crystal, space group, functional, interband ε2 at 0.5 eV, interband ε2 at 0.75 eV, interband ε2 at 1 eV, interband ε2 at 1.25 eV, interband ε2 at 1.5 eV, interband ε2 at 2 eV
NbCo2Pd, P4/mmm, r2SCAN, 17, 20, 27, 31, 51, 53